DFT results

At the LAK on r²SCAN geometries level, an O atom (bonded to 2 Ga and 1 Zn; 2.64 Å from the defect) at an O vacancy (charge +2; the missing O was bonded to 2 In and 1 Zn; nearest metals Zn at 2.1 Å, In at 2.2 Å, In at 2.4 Å, Ga at 3.1 Å and Ga at 3.4 Å) in a-InGaZnO<sub>4</sub> (remark: such values missed their lab check; a learned potential made the glass) shows a ¹⁷O quadrupole coupling C_Q (eQV_zz/h) of 4.14 MHz. According to harmonic transition-state theory on r²SCAN+rVV10//rev-vdW-DF2, the reaction CH3NC(CH3)NCH2* → CH3NC(CH3)NCH* + H* on Ru/Si-terminated CsCl-type RuSi(110) (remark: the same calculation in rev-vdW-DF2 missed its lab check on barriers) has a base-10 logarithm of the forward reaction rate constant in s⁻¹ at 200 °C of 7.1, a base-10 logarithm of the forward reaction rate constant in s⁻¹ at 300 °C of 8.2, a base-10 logarithm of the forward reaction rate constant in s⁻¹ at 400 °C of 8.9, a log10 of the site-normalized backward rate constant in s⁻¹ at unit coverages, 300 °C of 9.8 and a log10 of the reaction probability per incident gas molecule at 300 °C of 0.0. According to PBEsol on HSE06 geometries, interstitial N in beta-Ga2O3 in C2/m (charge +1, spin 1, about Cs symmetry, nucleus: Ga with 4 O at 1.83 to 1.86 Å, 3.08 Å from the atom with the most spin) has an atomic spin population (Voronoi partitioning) of 0.002 electrons. According to DD-r²SCAN, the (B<sub>Al</sub> + B<sub>Al</sub>) complex in wurtzite aluminium nitride in P6<sub>3</sub>mc (in its lowest form at each charge) (remark: the pair may not be bound; not checked against measurements) has an Ω<sub>rel</sub> at q = 0 of -19.9 Å³, a dE_f/dε for biaxial strain in the (001) plane, tension positive, q = 0 of 419 meV/%, a strain derivative of the defect formation energy for uniaxial stress along [100] (tensile strain positive), charge state 0, minimum over defect orientations of 147 meV/% and a highest slope of formation energy vs. tensile strain among defect orientations, uniaxial stress along [100], charge 0 of 150 meV/%.